Computed values

Calculations on Gd2Pd2Cd (P4/mbm) with r2SCAN yield an abs(ΔV)/number of H atoms inserted of 2.8 Å3.